r2SCAN+rVV10 run on Ge4Si3 [Cm], Ge-site In (site 6 of 8), 1 of 24 replaced finished: theoretical largest energy gap near the Fermi level = 0.473 eV, theoretical electronic gap between occupied and empty levels = 0.000 eV
N12 run on kawazulite (Bi2Te2Se) finished: theoretical largest energy gap near the Fermi level = 0.332 eV, theoretical electronic gap between occupied and empty levels = 0.332 eV [experimental value: band gap = 0.3 eV (n-type)]